With r2SCAN+rVV10, we obtain for substitutional Li on the Ag site (site 3 of 4) in Ag2Pt3 (space group P1) (1/12 substitution) a density of states within about 0.4 eV of the Fermi energy of 0.765 states/eV per atom.
With SG4, we obtain for Rh2Mg (space group Fd-3m) a density of states within about 0.4 eV of the Fermi energy of 1.105 states/eV per atom.
Calculations on a neutral Ca antisite on the Al site in Al4Mg8Ca (space group C2/m) (26-atom supercell) with HSE06 hybrid DFT yield a density of states within about 0.4 eV of the Fermi energy of 0.354 states/eV per atom.
With r2SCAN+rVV10, we obtain for MoNbO5 (space group P4/nmm) a density of states within about 0.4 eV of the Fermi energy of 0.313 states/eV per atom.
Calculations on W2Ru2CoPdSi6 (space group Fmm2) with r2SCAN meta-GGA yield a density of states within about 0.4 eV of the Fermi energy of 0.342 states/eV per atom and an E_mix (ref. WRuCoSi3 and WRuPdSi3, both Pmm2) of -11.49 meV per atom.
Calculations on a neutral Ag-on-Ni antisite (next to 6 Te) in Ni2AgTe3 (space group P-3m1) (36-atom cell) with r2SCAN+rVV10 yield a density of states within about 0.4 eV of the Fermi energy of 0.317 states/eV per atom.
Calculations on Y2FeZnC (space group P4/mmm) with DFT-LDA yield a density of states within about 0.4 eV of the Fermi energy of 0.516 states/eV per atom.
Calculations on a neutral Al antisite on the Ca site (next to 12 Al, 1 Ca and 3 Y) in Al8YCa3 (space group P3m1) (36-atom supercell) with DFT (PBEsol) yield a density of states within about 0.4 eV of the Fermi energy of 0.534 states/eV per atom.
Calculations on substitutional Cr on the Ta site in Ta2N (space group P-31m) (1/18 substitution) with vdW-DF-cx yield a density of states within about 0.4 eV of the Fermi energy of 0.433 states/eV per atom, a spin polarization ratio near the Fermi energy of 9.17 %, a total spin moment ms of the cell of 1.274 μB and a maximum spin magnetic moment on a single atom of 1.268 μB.
Calculations on Ir substituting for Rh in Mg2RhAl3 (space group R-3m) (12.5% Ir) with BEEF-vdW yield a density of states within about 0.4 eV of the Fermi energy of 0.360 states/eV per atom.
With DFT (PBEsol), we obtain for a neutral interstitial Li atom in Sn4Ge3 (space group P1) (28-atom supercell) a density of states within about 0.4 eV of the Fermi energy of 0.158 states/eV per atom.
With DFT (PBEsol), we obtain for RuWO5 (space group Amm2) a density of states within about 0.4 eV of the Fermi energy of 0.260 states/eV per atom.
Calculations on Si11C (space group P-4m2) with HSE06 hybrid DFT yield a density of states within about 0.4 eV of the Fermi energy of 0.020 states/eV per atom.
With r2SCAN meta-GGA, we obtain for substitutional Mn on the Ti site in ordered Hf0.5Ti0.5Ir2Zn (space group P4/mmm) (1/4 substitution) (remark: doubtful: the average over energy may be far from the value at the Fermi level itself, and can even change the other way) a density of states within about 0.4 eV of the Fermi energy of 0.170 states/eV per atom.
Calculations on a neutral Al antisite on the C site (site 1 of 2) in Al2W3Zr3C4 (space group P-3m1) (48-atom supercell) with r2SCAN+rVV10 yield a density of states within about 0.4 eV of the Fermi energy of 0.346 states/eV per atom.
With PBEsol+SOC, we obtain for Zr3TiFe4H4 (space group Fmm2) a density of states within about 0.4 eV of the Fermi energy of 0.596 states/eV per atom, a maximum spin magnetic moment on a single atom of 1.284 μB and a largest orbital moment magnitude on any atom of 0.036 μB.
Calculations on substitutional Ag on the Fe site (site 1 of 4) in Pt3Co7Fe4 (space group P4mm) (with 12.5% silver) with r2SCAN meta-GGA yield a density of states within about 0.4 eV of the Fermi energy of 0.561 states/eV per atom, a spin polarization ratio near the Fermi energy of -54.72 %, a total spin moment ms of the cell of 49.37 μB and a maximum spin magnetic moment on a single atom of 3.112 μB.
With HSE06 hybrid DFT, we obtain for a neutral Cu vacancy in AuCu2Zn (space group P4/mmm) (32-atom cell) a density of states within about 0.4 eV of the Fermi energy of 0.240 states/eV per atom.
With HSE06 hybrid DFT, we obtain for Nb2Si (space group I4/mcm) a density of states within about 0.4 eV of the Fermi energy of 0.514 states/eV per atom.
With AM05, we obtain for Al10As3P5Sb2 (space group Pm) a density of states within about 0.4 eV of the Fermi energy of 0.288 states/eV per atom.
With rev-vdW-DF2, we obtain for a neutral Al monovacancy (site 3 of 3) in Al3Rh4Ti (space group P4/mmm) (32-atom supercell) a density of states within about 0.4 eV of the Fermi energy of 0.374 states/eV per atom.
With DFT-LDA, we obtain for L12 Al3Zr a density of states within about 0.4 eV of the Fermi energy of 0.421 states/eV per atom.
Calculations on substitutional Zr on the Co site in C15 Co2Nb (with 6.25% zirconium) with r2SCAN meta-GGA yield a density of states within about 0.4 eV of the Fermi energy of 1.372 states/eV per atom.
Calculations on a neutral Hf monovacancy (site 1 of 2) in ordered Hf0.75Zr0.25Co (space group R-3m) (32-atom supercell) with r2SCAN+rVV10 yield a density of states within about 0.4 eV of the Fermi energy of 0.425 states/eV per atom, a spin polarization ratio near the Fermi energy of 59.02 %, a total spin moment ms of the cell of 12.97 μB and a maximum spin magnetic moment on a single atom of 1.416 μB.
Calculations on a neutral Ag monovacancy (8-fold site) in Al2Ag3Sr (space group Cmcm) (24-atom supercell) with SCAN+rVV10 yield a density of states within about 0.4 eV of the Fermi energy of 0.380 states/eV per atom.
With MS-B86bl, we obtain for Ca4Pt8Al5GaSi2 (space group Cmm2) (far pair) a density of states within about 0.4 eV of the Fermi energy of 0.451 states/eV per atom.
Calculations on Cd substituting for Ag in La4Au3Ag (space group Pm) (1 in 4) with HSE06 hybrid DFT yield a density of states within about 0.4 eV of the Fermi energy of 0.699 states/eV per atom.
With DFT (PBEsol), we obtain for NbMo11Al4 (space group Amm2) a density of states within about 0.4 eV of the Fermi energy of 0.415 states/eV per atom.
Calculations on a neutral Te antisite on the Ti site (7-fold site) in Ti2Te3 (space group R-3) (30-atom supercell) with r2SCAN+SOC yield a density of states within about 0.4 eV of the Fermi energy of 0.759 states/eV per atom.
With HISS, we obtain for Sn4GaMg3Sr2 (space group P-4m2) a density of states within about 0.4 eV of the Fermi energy of 0.201 states/eV per atom.
Calculations on a neutral Se monovacancy in ZrScPSe (space group R3m) (52-atom supercell) with HSEsol yield a density of states within about 0.4 eV of the Fermi energy of 0.291 states/eV per atom.
Calculations on Bi3Pu4Sb (space group Pm-3m) with DFT-LDA yield a density of states within about 0.4 eV of the Fermi energy of 3.858 states/eV per atom, a spin polarization ratio near the Fermi energy of 93.54 %, a maximum spin magnetic moment on a single atom of 4.860 μB and an E_mix (ref. PuBi and PuSb, both Fm-3m) of 4.902 meV per atom.